Simulation summary

Compound, System, Theory, Remark, Result
(-111) face of bare monoclinic HfO2, "ordered monolayer of the carboxylic acid C12H22O2 (R-COOH → RCOO* + H*, R = undec-10-enyl, H* on a surface anion), 4.58 × 10¹⁴ molecules/cm², 2 per cell", rev-vdW-DF2, this kind of calculation missed its lab check; such changes were mostly too negative, "work function shift relative to the uncoated surface, from the vacuum potential step in the absence of band bending -1.23 eV"
bare α-Al2O3(0001) slab, "ordered monolayer of the carboxylic acid C11H5F17O2 (R-COOH → RCOO* + H*, R = 1H,1H,2H,2H-perfluorodecyl, H* on a surface anion), 2.56 × 10¹⁴ molecules/cm², 1 per cell", BEEF-vdW on rev-vdW-DF2 geometries, this kind of calculation missed its lab check; such changes were mostly too negative, "work function shift relative to the uncoated surface, from the vacuum potential step in the absence of band bending 0.41 eV"
pristine (111) facet of Cu, "ordered monolayer of the thiol C12H10S (R-SH → RS* + ½ H2, R = biphenyl-4-yl), 5.21 × 10¹⁴ molecules/cm², 2 per cell", BEEF-vdW on rev-vdW-DF2 geometries, this kind of calculation missed its lab check; without the metal adatoms that real thiolates bind; such changes were mostly too negative, work function shift ΔΦ on coating -1.43 eV